Simulation summary

With DFT (PBEsol), we obtain for the (110) surface plane of W₂Pt₃Pd [#25] (4.5 Å film) an electron work function of 5.2 eV.

Calculations on the (010) surface plane of CaPdCd [#62] (8.6 Å film) with DFT (PBEsol) yield an electron work function of 3.5 eV.

Calculations on In_Ge (next to 2 S and 4 Se) in a sheet of Sn₂Ge₂S₃Se₅ (1 in 4) with hybrid DFT (HSE06) (remark: doubtful) yield an electron work function of 6.6 eV.

With DFT (PBEsol), we obtain for the (10-10) surface plane of Zr₂Ga [#194] (16.7 Å film) an electron work function of 3.8 eV.

With hybrid DFT (HSE06), we obtain for the (010) surface plane of SrPtZn [#62] (8.9 Å film) an electron work function of 3.0 eV.

With HSEsol, we obtain for the (100) surface plane of ZrNbSb [#62] (14.7 Å film) an electron work function of 3.0 eV.

Calculations on the (10-10) surface plane of Rh₂Au₃Zn₄ [#164] (3.7 Å film) with DFT (r2SCAN) yield an electron work function of 4.6 eV.

With DFT (r2SCAN), we obtain for the (11-20) surface of Y4Ag2InGa [R-3m] (12.8 Å film) an electron work function of 3.6 eV.

With hybrid DFT (HSE06), we obtain for the (110) surface of Y4CN [Imma] (10.0 Å film) an electron work function of 2.5 eV.

With DFT-LDA, we obtain for a two-dimensional crystal of TaSn₂Se₆ [#12] (2 layers) an electron work function of 5.4 eV.

Calculations on the (110) surface plane of Zr₂NbAu [#123] (9.7 Å film) with rev-vdW-DF2 yield an electron work function of 4.3 eV.

With DFT (PBEsol), we obtain for the (100) surface plane of Sc₂Pt₅Zn [#55] (5.6 Å film) an electron work function of 4.0 eV.

Calculations on the (100) surface plane of MoSi2-type Au₂Al [#139] (8.3 Å film) with DFT (r2SCAN) yield an electron work function of 4.5 eV.

With DFT-LDA, we obtain for the (100) surface plane of ZrNiSi [#44] (7.8 Å film) an electron work function of 4.5 eV.

Calculations on the (100) surface plane of Pd₂InSb [#14] (7.9 Å film) with DFT-LDA yield an electron work function of 4.6 eV.

Calculations on the (0001) surface plane of Pd₂Sn₃ [#194] (6.5 Å film) with DFT (PBEsol) (remark: doubtful) yield an electron work function of 3.9 eV.